Calculated properties

Formula; Symmetry; Case; Method; Remark; Result
trigonal Ga₅Al₃As₈; P3m1, #156; -; r2SCAN; -; volume per atom 22.8 A^3/atom
tetragonal Zr₂ZnGe; P4/mmm, #123; -; PBEsol; -; "N(E) within ~0.2 eV of E_F 0.843 states/eV per atom; ⟨v_F⟩ 3.642 10⁵ m/s; elastic tensor component C11 151.0 GPa; elastic tensor component C12 103.7 GPa; elastic tensor component C13 93.62 GPa; elastic tensor component C33 163.2 GPa"
orthorhombic CsKGaCl₅; Imm2, #44; -; r²SCAN+D3(BJ)-ATM; doubtful: the cell and its end members may not have kept one structure; mixing energy relative to Cs₂GaCl₅ and K₂GaCl₅ in the I4mm structure 9.694 meV/atom
orthorhombic KAuSe; Pnma, #62; -; WC; doubtful: it includes the strain energy of another functional's geometry; formation energy from the elements -0.67 eV atom⁻¹
tetragonal SrRh₂B₂N; I4/mmm, #139; pressurized to 10 GPa; optB88-vdW; -; lowest zone-center optical phonon frequency (negative if imaginary) 136.8 cm-1
Ta4V4AlSn3; P2/m; -; MACE-MPA-0 (machine-learned potential); -; incompressibility 143 GPa
Mg6ZnGa; I4/mmm; -; vdW-DF-cx; -; N(E) within ~0.2 eV of E_F 0.374 states/eV per atom
orthorhombic CaLaRhCo; Amm2, #38; -; PBEsol; -; formation energy from the elements -0.18 eV atom⁻¹
tetragonal La₂CuGaSb; P4/mmm, #123; -; MACE-MPA-0 (machine-learned potential); -; incompressibility 48 GPa
orthorhombic Ga₃NP₂; C222, #21; -; r2SCAN; -; "density ρ 4.668 g/cc; average nearest-neighbour interatomic distance 2.134 angstrom; lattice parameter along the a axis 5.148 angstrom; unit-cell parameter b 15.34 angstrom; c-axis length 5.136 angstrom; mean distance between the Ga site and its first-shell neighbors 2.041 angstrom"
V5Zn; Cmmm; -; PET-MAD-S 1.6 (machine-learned potential); without LO-TO splitting; highest optical phonon frequency at Γ 301 cm-1
rhombohedral Ba₂Pt₂Zn; R-3m, #166; using the Ba₂Rh₂Zn cell parameters; PBEsol; -; lowest zone-center optical phonon frequency (negative if imaginary) 45.32 cm-1
Ca2BiIO6; R3; -; GAM; -; static dielectric constant κ 14.1
trigonal B₆AsN₅; P31m, #157; -; PBEsol; -; static dielectric constant κ 8.1
monoclinic KSnFI₂; P2₁/m, #11; under biaxial strain of -1.5% in the (001) plane; HSE06+D3(BJ); -; volume per atom 29.6 A^3/atom
rock-salt ZrN; Fm-3m; -1.6% biaxial strain in the (110) plane; PET-MAD-S 1.6 (machine-learned potential); -; "strain energy 8.225 meV/atom; ⟨σ_∥⟩ (tension positive) -6.956 GPa"